Calculations on the hydrogen–carbon complex (H<sub>i</sub>–C<sub>i</sub>) in 4H-SiC (P6<sub>3</sub>mc) (4H polytype, charge 0, spin 1/2, about Cs symmetry, nucleus: C with 4 Si at 1.85 to 1.91 Å, 2.75 Å from the atom with the most spin, mean of 2 alike) with r2SCAN on HSE06 geometries (remark: in a test radical the isotropic part was over 25% off the all-electron value) yield a ¹³C isotropic hyperfine parameter a<sub>iso</sub> of 31.2 MHz and an anisotropic ¹³C HFC A<sub>aniso</sub> (A∥ = A<sub>iso</sub> + 2A_aniso) of 3.04 MHz.

Calculations on interstitial Ag in beta-Si3N4 (P63/m) (charge +1, atom: Ag with 9 N at 2.39 to 2.82 Å and 5 Si at 2.75 to 3.08 Å, part of the defect) with r2SCAN ΔSCF (remark: such values missed their lab check, which had only other elements) yield an Ag 3d core-level shift with respect to Ag_Si in the -3 charge state of 4.53 eV, an Ag 3d BE shift due to initial-state effects, relative to the Ag-on-Si defect at q = -3 of 3.93 eV and a final-state component of the Ag 3d CLS (vs. Ag_Si with q = -3) of 0.60 eV.

With LAK on r2SCAN geometries, we obtain for a Zn atom (bonded to 5 O; 3.72 Å from the defect) at an O vacancy holding one H (charge -1; as H on metal; the missing O was bonded to 3 In and 1 Ga; nearest metals Ga at 1.5 Å, Zn at 1.9 Å, Ga at 2.2 Å, Zn at 3.2 Å and Ga at 3.3 Å) in am-InGaZnO<sub>4</sub> (remark: such values missed their lab check; a learned potential made the glass; metals trap two of the electrons, and in HSE06 such forms are almost never as stable as charge +1) a zinc-67 quadrupolar coupling C_Q of -4.3 MHz.

With rev-vdW-DF2, we obtain for subsurface interstitial F in stepped Mo(321) (5.4 F/nm² adlayer (3 per cell), weakest-bound atom placed in its most stable position 2.15 to 4.3 Å beneath the surface, all others adsorbed) a signed vertical distance of F above the clean slab's top atoms of -4.81 Å, a shortest F–Mo distance of 2.04 Å, a d(F–F) to the nearest other atom of the adlayer of 6.68 Å and a Bader effective charge of F of -0.81 e.